First-principles data

| Compound | Space group | System | expt. | Theory | E_vac − EF [eV] |
|---|---|---|---|---|---|
| (013) Y6GaS4 surface | Cmcm, no. 63 | - | - | r²SCAN+rVV10 | 3.59 |
| (110) perovskite-type TmRh3B surface | - | - | - | DFT-r2SCAN | 4.12 |
| (111) Ni5Zn surface | Cmmm, no. 65 | - | - | DFT-r2SCAN | 4.39 |
| (210) FeNiSi surface | Pnma, no. 62 | - | - | DFT-r2SCAN | 4.89 |
| Y3Pd | Pnma | (110) surface | - | DFT-r2SCAN | 3.35 |
| HfCoSi | Pnma | (210) surface | - | DFT-r2SCAN | 4.37 |
| (201) Sc4AsTe3 surface | Cmmm, no. 65 | - | - | DFT-r2SCAN | 3.39 |
| (110) Ta3In surface | P4/mmm, no. 123 | - | - | DFT-r2SCAN | 4.79 |
| (103) FeRh4Si2 surface | Pnma, no. 62 | - | - | DFT-r2SCAN | 4.59 |
| Y16Zn7PdS32 | P-43m | (100) surface | - | DFT-r2SCAN | 5.50 |
| orthorhombic PtSi | Pnma | (101) surface | PtSi (Pnma): work function = 5.4 eV (300 K) | DFT-r2SCAN | 5.06 |
| (10-12) AcPdSi surface | P63/mmc, no. 194 | - | - | DFT-r2SCAN | 3.46 |
| Ca2Pd5P2 | P4/mmm | (113) surface | - | DFT-r2SCAN | 3.75 |
| (001) HfTi2Ge surface | Cmcm, no. 63 | - | - | r²SCAN+rVV10 | 3.93 |
| (310) Ti3B2 surface | P4/mbm, no. 127 | - | - | DFT-PBEsol | 3.96 |
| (01-15) Fe3Co2 surface | R-3m, no. 166 | - | - | DFT-r2SCAN | 4.88 |
| V6CoPd | Pm-3 | (111) surface | - | DFT-r2SCAN | 3.96 |
| (01-12) Lu3Fe7Co2 surface | R-3m, no. 166 | - | - | DFT-r2SCAN | 3.80 |
| (100) MgPdAl surface | Imma, no. 74 | - | - | DFT-r2SCAN | 4.24 |
| (010) ZrTe5 surface | Cmcm, no. 63 | - | - | rev-vdW-DF2 | 4.61 |
| Rh6AgGa5 | Cmmm | (100) surface | - | DFT-r2SCAN | 4.72 |
| (111) Co3AgN surface | Pm-3m, no. 221 | - | - | DFT-r2SCAN | 4.97 |
| (10-13) GeSiTe3 surface | P-31m, no. 162 | - | - | DFT-r2SCAN | 4.93 |
| CaMg3Cu | Pnma | (101) surface | - | DFT-r2SCAN | 3.05 |